First-principles data

PdPtSi2 (#123) by DFT (LDA) (remark: doubtful: it includes the strain energy of another functional's geometry) -> formation energy -0.29 eV/atom
TiHfSiN (R3m) by PET-MAD-S 1.6 (machine-learned potential) -> formation energy -1.17 eV/atom
AlGa2As3 (#156), +0.8% (0001) biaxial strain by DFT (r2SCAN) -> calculated band gap 1.09 eV
Mg2HfZrO6 (Amm2), at 12 GPa by DFT (PBE) -> volume 13.0 Å³/atom
Al2GaN3 (#21), +1% (100) biaxial strain by DFT (r2SCAN) -> volume 10.8 Å³/atom
Zr6BSnSi (#174) by revPBE -> volume 20.1 Å³/atom
ordered InP0.8As0.2 (#160), under +4.5% shear between [0001] and [1-100] by DFT (PBEsol) -> energy relative to the unstrained cell 4.377 meV/atom, shear stress 1.180 GPa
Sn5MgO6 (#99), biaxially strained by +2.4% in the (001) plane, cell otherwise fixed by MACE-MPA-0+D3(BJ) (machine-learned potential) -> energy relative to the unstrained cell 10.86 meV/atom, mean in-plane stress, positive in tension 3.820 GPa